## Cd4Zn2SeS5 in P3m1
GLLB-SC results
m_e*: 0.16 m0

## MgS in P63mc
PBEsol results
m_e*: 0.25 m0